Simulation summary

| Formula | Symmetry | Theory | Remark | Highest phonon wavenumber at q = 0 (without LO–TO splitting) [cm⁻¹] |
|---|---|---|---|---|
| NbSiC2 | No. 186 | DFT-PBE | without LO-TO splitting | 688 |
| AgAuSn8 | No. 21 | PET-OMat-S (machine-learned potential) | without LO-TO splitting | 132 |